Simulation summary

r2SCAN run on Al at the coincidence interface of Rh(111) with β-Si3N4(0001), one solute atom per 1.56 nm², matched at 25:3 surface cells, rotated by 30°, Si3N4 strained by 2% and 2% (remark: this method missed its lab check; an idealized interface, with no sites tried inside the Si3N4; the fracture surfaces are metastable; the host has moments that may be an artifact; includes a transfer of charge that parted faces wouldn't have) finished: Rice-Wang change in the work of separation per solute atom (negative if embrittling) (solute on the Si3N4 fracture surface) = 0.92 eV, change in the work of separation per area (solute on the Si3N4 fracture surface) = 0.09 J/m²